Crystal; Space group; Case; Method; Remark; Result
low-density non-crystalline InGaZnO4 (mass density 5.53 g/cm³); -; "O atom (bonded to 2 In and 1 Zn; 1.51 Å from the defect) at interstitial H (charge +1; as a hydroxyl; nearest metals Ga at 2.3 Å, Ga at 2.3 Å, Zn at 2.5 Å, In at 2.9 Å and In at 3.0 Å)"; DFT (r2SCAN); "not checked against measurements; a learned potential made the glass; includes a lasting rearrangement of the glass; without the cell's charged background, about 0.2 eV higher per unit of positive charge; with the core hole its sign may differ"; "O 1s XPS binding energy shift (initial-state approximation) referenced to the mean of all O sites in the defect-free film -0.06 eV; change in the atom's initial-state O 1s binding energy on introducing the defect 0.31 eV"
bare W(110) against amorphous Si3N4 having 4.3 NH2 and 4.3 NH sites per nm²; -; "initial uptake of (diisopropylamino)silane after the inhibitor aniline (100 Pa; a layer with a one-molecule gap in each cell wherever it stays), 10 Pa precursor partial pressure"; transition-state theory on rev-vdW-DF2//r²SCAN+rVV10 (no better than guessing on published processes); "this method missed its lab check on sticking probabilities; first steps on ideal surfaces, not a film's selectivity; one patch of a glass that a learned potential made; the slab has a lower form; this approach missed its lab check on selectivity; uptake on Si3N4 may be too low; uptake on W(110) may be too high"; "log10(R_W(110)/R_Si3N4) for uptake at 150 °C 13.3; log10(R_W(110)/R_Si3N4) for uptake at 250 °C 12.0; log10(R_W(110)/R_Si3N4) for uptake at 350 °C 11.1"
YPdZn; Pnma; r2SCAN structure, axes b < a < c; LAK + Boltzmann transport with a constant mean free path; not checked against measurements; "three-axis-averaged transverse orbital Δρ/ρ(0) at Bℓ = 100 T nm (ℓ the mean free path) 1.8 %; three-axis-averaged transverse orbital Δρ/ρ(0) at Bℓ = 1000 T nm (ℓ the mean free path) 46 %; orbital contribution to the longitudinal magnetoresistance at Bλ = 100 T nm, averaged over x, y and z 0.92 %; orbital contribution to the longitudinal magnetoresistance at Bλ = 1000 T nm, averaged over x, y and z 18 %"
Fe + Lu system (two neutral atoms in free space); -; lowest state found, referenced to the free atoms; scalar-relativistic ωB97M-V; not checked against measurements; "pair interaction energy at an interatomic distance of 0.7 Å 653.1 eV; pair interaction energy at an interatomic distance of 0.8 Å 360.2 eV; pair interaction energy at an interatomic distance of 0.9 Å 204.0 eV; pair interaction energy at an interatomic distance of 1 Å 118.7 eV; pair interaction energy at an interatomic distance of 1.1 Å 70.13 eV; pair interaction energy at an interatomic distance of 1.2 Å 41.39 eV"
CSL Σ3 asymmetric tilt grain boundary (441)/(225), common axis [1-10], in fcc gold; -; -; DFT (r2SCAN); -; radius of the largest empty sphere, measured to the nearest atom center 2.21 Å
B-tantalum pentoxide; -; interstitial palladium atom; r²SCAN with HSE06 band edges; "a lower state may be missing; less sure for a partly filled d or f shell; a charge may not be stable; the host's gap is unsure"; "charge-state transition level (+/2+) referenced to the VBM 2.67 eV; charge-state transition level (+/2+) under the CBM 2.08 eV; charge-state transition level (0/+) referenced to the VBM 2.84 eV; donor ionization energy (0/+) 1.90 eV"
tetragonal (P42/nmc) Hf0.5Zr0.5O2 with Ti on 6.25% of the cation sites; -; clamped to the polar phase's (111) plane at +2% biaxial strain, in its own lowest orientation, one quasi-random Hf15Zr15Ti2O64 cell; r²SCAN+rVV10; the tetragonal cell is distorted, and is tetragonal only on average; "average volume per cation 33.68 Å³; (σ_xx + σ_yy)/2 with z along the plane normal, tensile positive 1.4 GPa"
gas-phase ligand-exchange reaction RhCl(CO)2 + Zn(C2H5)2 → Rh(C2H5)(CO)2 + Zn(C2H5)Cl; -; -; ωB97X-D3(BJ); -; "S(products) − S(reactants) at 298 K and 1 bar -20.9 J/(mol K); change in zero-point energy on reaction 0.1 kJ mol⁻¹"
free-standing ZrO2 slab (parent phase: polar orthorhombic Pca21, orientation: (111), cation layers: 2); -; polarization along c, per 46 Å² cell: 4 H2O on each side, 1 H⁺ removed from the positive side and added to the negative side; r²SCAN+rVV10; "not checked against measurements; some molecules are loosely bound and turn easily; sensitive to the arrangement of H; the k-mesh can miss a band edge"; "electron affinity from the bulk CBM at the positive polar surface 1.80 eV; bulk-referenced electron affinity (negative polarization face) 1.16 eV"
gas-phase dissociation MgEt(NH2)⁺ → Mg(NH2) + C2H5⁺; -; -; ωB97M-V//ωB97X-D3(BJ); not checked against measurements; E_diss at 0 K 2.41 eV
gas-phase reaction Al(N(CH3)2)2(CH3O) → AlH(N(CH3)2)2 + HCHO; -; -; PBE0-D3(BJ); "the same calculation in ωB97M-V missed its lab check on main-group barriers; the saddle lies below the separated products"; "ΔH‡(298 K), single step 206.3 kJ mol⁻¹; one-step entropy of activation (298 K, 1 bar) -10 J/(mol K)"
C-substituted NiAl(110) (one Al replaced in the terminating Al/Ni plane); -; off-site relaxation of C; rev-vdW-DF2; "this method missed its lab check on pure metals; reference state: metastable, as a structure with a displaced host atom lies lower"; energy change on moving the impurity to this site from an equivalent site 4.2 Å below the surface -0.70 eV
clean Si(001)-2×1, strained by +3.0% in its plane, with its top layer of Sb; -; reaction 2 Sb (top layer) → Sb2(g) + a dimer vacancy (desorption of a group V dimer) at the two atoms of one dimer (bare Sb and bare Sb), surface supercell of 2.51 nm²; RPBE//r²SCAN+rVV10; "not checked against measurements; for the first to leave a perfect terrace"; reaction energy to the separated products 4.23 eV
adsorbate-free Ru(0001) surface; -; ordered monolayer of the phosphonic acid C11H26NO3P (R-PO(OH)2 → RPO3H* + ½ H2, R = 11-aminoundecyl), 4.54 molecules/nm², 2 per cell; rev-vdW-DF2; "this kind of calculation missed its lab check; such changes were mostly too negative"; WF shift vs. uncoated substrate -3.00 eV
decomposition of surface-bound CH3NCH to surface-bound CH3NC and hydrogen adatom on Mo(321); -; -; harmonic transition-state theory on RPBE//rev-vdW-DF2; -; "log10 k_f(200 °C) in s⁻¹ 8.5; log10 k_f(300 °C) in s⁻¹ 9.3; log10 k_f(400 °C) in s⁻¹ 10.0; log10 of the backward rate constant in site⁻¹ s⁻¹ at 300 °C and unit coverages 4.3"
interstitial O near the interface of amorphous HfO2 on amorphous SiO2; -; 0.7 Å into the amorphous SiO2 from interface 2, bonded to 1 Hf + 1 Si at charge 0, bonded to 2 Hf + 1 Si at charge -2; HISS; "one site in one model; the defect moves or rebonds away from this site; its depth differs with its charge; the same calculation in HSE06 missed its lab check"; thermodynamic charge-state transition energy (0/-2) measured from the valence band top of amorphous HfO2 2.40 eV
LaRuSi; #129; structure optimized with r2SCAN; PBEsol + Boltzmann transport with a constant mean free path; "the same calculation in r2SCAN missed its lab check; a component's sign depends on the scattering that is assumed"; "295 K ordinary Hall coeff. (low field, B along a, − for electrons, + for holes) 0.428 ×10⁻¹⁰ m³/C; low-field ordinary Hall coefficient R_H at 295 K for B ∥ c 2.90 ×10⁻¹⁰ m³/C; directional mean of the ordinary Hall coefficient for ω_cτ ≪ 1 at 295 K (R_H < 0 for electrons) 1.25 ×10⁻¹⁰ m³/C"
a shorted capacitor of tetragonal (P4mm) PbTiO3 (001) between SrO-ended SrRuO3(001) electrodes; -; 17 cation planes thick, ending in TiO2, at -2% biaxial strain, cubic perovskite SrRuO3 strained to fit the film, abrupt single-domain model; TASK on r²SCAN+rVV10 geometries; "the same calculation in HSE06 missed its lab check; sensitive to spin; carriers spilled into the film in r2SCAN+rVV10, so barriers and fields reflect a pinned band edge, not the interface"; "conduction-band offset from the electrode Fermi level (P away from the interface) 2.15 eV; Φ_n (P pointing toward the interface) -0.49 eV; Schottky barrier for holes Φ_Bp (P away from the contact) 0.34 eV; p-type Schottky barrier with polarisation pointing towards the interface 2.97 eV"
amorphous In-Ga-Zn oxide (In:Ga:Zn = 2:2:1); -; "In atom (with a share of the trapped electrons; neighbours O at 2.21, 2.24, 2.30, 2.47 and 2.63 Å; nearest metal Zn at 2.73 Å; 3.31 Å from the defect) at interstitial H (charge -1; as a hydroxyl; nearest metals Ga at 2.3 Å, Ga at 2.8 Å, In at 2.9 Å, Zn at 2.9 Å and In at 3.3 Å)"; DFT (r2SCAN); "a learned potential made the glass; metals trap two of the electrons, and in HSE06 such forms are almost never as stable as charge +1; includes a lasting rearrangement of the glass"; change in s-orbital occupation in the atomic sphere relative to the same atom in the defect-free structure 0.17
copper dialuminide (CuAl2); #140; random vacancies on the Al sublattice, 9% of Al sites, equivalent to 6.2 per 100 total lattice sites; DFT (PBEsol); -; "RMS atomic displacement from lattice sites 0.09 Å; largest principal strain against the perfect crystal at equal volume (in any cell, uncertain by up to 2 points) 2.1 %"
amorphous indium gallium zinc oxide with an atomic ratio of In:Ga:Zn = 1:4:1; -; "Ga atom (neighbours O at 1.86, 1.87 and 1.88 Å; H at 1.62 Å; nearest metal Ga at 3.01 Å; 1.62 Å from the defect) at an O vacancy holding one H (charge -1; as H on metal; the missing O was bonded to 3 Ga; nearest metals Ga at 1.8 Å, Ga at 2.2 Å, Ga at 2.4 Å, Ga at 2.8 Å and Zn at 3.2 Å)"; HSE06 on r²SCAN geometries; "such values missed their lab check; a learned potential made the glass; it may ionize in a larger cell; metals trap two of the electrons, and in HSE06 such forms are almost never as stable as charge +1"; "⁷¹Ga quadrupole coupling constant (C_Q) 18.3 MHz; asymmetry parameter of the nuclear quadrupole interaction 0.63"
single Rh adatom at a B-type step on Rh(111) with 50% Mg in the edge row, at every other site; -; -; transition-state theory on PBEsol; "the same calculation in r2SCAN+rVV10 missed its lab check on barriers; the adatom is metastable, as it's lower once it enters or rearranges the surface; the added element's arrangement is assumed; the prefactor is assumed, and may be tenfold off"; "step-edge exchange rate per path for adatom descent at 25 °C 360000 s⁻¹; step-edge exchange rate per path for adatom descent at 100 °C 8.2e+06 s⁻¹; step-edge exchange rate per path for adatom descent at 250 °C 2.9e+08 s⁻¹; step-edge exchange rate per path for adatom descent at 400 °C 2.1e+09 s⁻¹"
HfO2 (polar orthorhombic Pca2₁) doped with Er on 6.25% of the cation sublattice and charge-balanced by vacancies on 1.56% of O sites; -; no applied stress, Hf30Er2O63 quasirandom supercell (one configuration), homogeneous reversal via polar-spacer layer interchange; DFT (r2SCAN); not checked against measurements; "relative energy of the reversed state (initial state = 0, dopants not redistributed) 14.9 meV per formula unit; P_s = ΔP/2 along the c axis 47.5 μC/cm²"
amorphous indium gallium zinc oxide with an atomic ratio of In:Ga:Zn = 4:1:1; -; "O atom (bonded to 2 In and 2 Ga; 3.82 Å from the defect) at interstitial H (charge -1; as H on metal; nearest metals In at 1.9 Å, In at 2.2 Å, In at 2.5 Å, In at 2.6 Å and Zn at 3.2 Å)"; LAK on r²SCAN geometries; "such values missed their lab check; a learned potential made the glass; usually not the lowest form at this charge; includes a lasting rearrangement of the glass"; ¹⁷O quadrupolar coupling constant C_Q -2.29 MHz
beta-gallium oxide; #12; aluminum–oxygen complex (Al_Ga–O_i), charge -2, on the Ga site with 6 O at 1.94 to 2.08 Å, atom: Ga with 5 O at 1.85 to 2.06 Å, 2.1 Å from the defect; r²SCAN ΔSCF; such values missed their lab check, which had only other elements; "Ga 2p binding energy shift with respect to the corresponding site in the pristine bulk -1.02 eV; Ga 2p core-level shift with respect to the site-averaged pristine bulk value -0.98 eV; initial-state term of ΔE_B(Ga 2p) (defective minus perfect crystal, same site) -1.03 eV; core-hole screening component of the gallium 2p XPS chemical shift vs. the same crystallographic site in the defect-free crystal 0.01 eV"
m-hafnium oxide; -; fluorine–hydrogen complex (F_i–H_i), overall spin moment 1 μB when the defect charge is -1, 0 μB when it is -2, metastable arrangement when it is -1; HISS; "one charge is never the lowest (negative U); the pair isn't bound at some charges; the host also self-traps holes; such barriers missed their lab check, and real ones can be far lower"; "classical thermal barrier for hole capture from the 1D configuration-coordinate model, starting charge state -2 0.59 eV; activation barrier for capture of a hole at charge -2, Marcus model 0.21 eV"
reaction CoCp(CO)2* + O* → Co(cyclo[CCHCHCHCH])(CO)2* + OH* on Co(0001); -; -; harmonic transition-state theory on optB88-vdW//rev-vdW-DF2; the same calculation in rev-vdW-DF2 missed its lab check on barriers; "log10 of the forward reaction rate per site in s⁻¹ at unit coverages and 200 °C 0.6; log10 of the forward reaction rate per site in s⁻¹ at unit coverages and 300 °C 2.8; log10 of the forward reaction rate per site in s⁻¹ at unit coverages and 400 °C 4.3; log10 of the backward rate constant in site⁻¹ s⁻¹ at 300 °C and unit coverages 4.2"
dissociative ionization of gaseous Mo(C6H6)(CO)2 by electron impact to give Mo(C6H6)(CO) + CO⁺ + 2 e⁻; -; -; ωB97M-V//ωB97X-D3(BJ); not checked against measurements; reaction threshold energy from thermochemistry at 0 K 16.07 eV
self-trapped holes (a peroxide at charge +2) in amorphous In-Ga-Zn oxide (In:Ga:Zn = 2:1:1); -; on atoms within a few Å of an O site at the top of the valence band, originally bonded to Zn at 1.92 Å, Zn at 1.98 Å, Zn at 2.09 Å, In at 2.13 Å; DFT (r2SCAN); "a learned potential made the glass; not checked against measurements, and a related check on crystals missed; a single hole may be bound too weakly; one site in one model; the holes would rather be in the valence band"; correlation energy U -0.26 eV
SiCl2SiCl3/IrSi(011), Si-terminated, axes b < a < c; -; -; optB88-vdW//rev-vdW-DF2; "the same calculation in rev-vdW-DF2 missed its lab check; some starts fell apart, so it may be short-lived"; E_form (ref. HCl(g), SiH4(g), H2(g)) -5.85 eV
amorphous Si3N4 with 4.3 NH2 and 4.3 NH per nm²; -; "C atom (in C5HF6O2, which has no bond to the surface; bonded to 3 F and C; one of 2 alike) of reacted hexafluoroacetylacetone (enol) (split into C5HF6O2 (with no bond to the surface) and H (on N)), coverage 0.86 per nm²"; r²SCAN+rVV10; "one small patch, and a learned potential made the glass; the surface is metastable, as it has a lower form; other products may be lower"; "length of the shortest carbon–fluorine bond 1.34 Å; longest C-F bond distance 1.36 Å; C–C bond length 1.55 Å; perpendicular height above the outermost heavy atom of the adsorbate-free substrate 2.1 Å"
SiC; P63mc; O on C's site at the Si core of the basal 90° Shockley partial, 4H polytype, Burgers vector 1/3⟨1-100⟩, line along ⟨11-20⟩, glide plane (0001), core structure: glide set, with the double-period reconstruction, one defect per 12.3 Å of line; DFT (r2SCAN); not checked against measurements; "Fermi level above the bulk VBM at which the defect at the core changes between charge states +2 and 0 1.17 eV; ε(+2/+1) − E_VBM in the bulk 1.70 eV; ε(+1/0) − E_VBM in the bulk 1.97 eV"